Calculated properties

Formula & Symmetry & System & Theory & Remark & Electron effective mass [electron masses] \\
\hline
K2Li2HfS4 & C2/m & +1.12% shear strain between [010] and [001] & r2SCAN+rVV10+SOC & doubtful & 0.55 \\
CaCu2GeS4 & I-42m & - & PBEsol & - & 0.22 \\
monoclinic NaLa$_{2}$TaO$_{6}$ & P2$_{1}$/c & shear strain of +1.5% between the [010] and [001] directions & PBEsol & doubtful & 2.42 \\
monoclinic AlBNP & C2/m & - & rev-vdW-DF2 & - & 0.57 \\
orthorhombic calcium orthogermanate (Ca$_{2}$GeO$_{4}$) & Ama2 & - & SCAN & - & 0.43 \\
C6H3Cl3 & C2/c & -1.6% biaxial strain in the (001) plane & r2SCAN+rVV10 & - & 3.20 \\
tetragonal Al$_{3}$B$_{2}$P$_{5}$ & I$\bar{4}$m2 & at the lattice parameters of Al$_{3}$B$_{2}$As$_{5}$ & PBEsol & - & 0.39 \\
HgBe3S3Se & Pmm2 & - & r²SCAN & - & 0.34 \\
tetragonal Hf$_{3}$SnO$_{8}$ & P$\bar{4}$m2 & - & SCAN & - & 0.46 \\
tetragonal CaInAlSe$_{4}$ & I$\bar{4}$ & - & r²SCAN & - & 0.33 \\
tetragonal CsHBr$_{2}$ & I4/mcm & - & PBEsol & - & 0.35 \\
triclinic C$_{26}$H$_{26}$Br$_{2}$N$_{2}$O$_{3}$ & P$\bar{1}$ & - & rVV10 & doubtful & 6.02 \\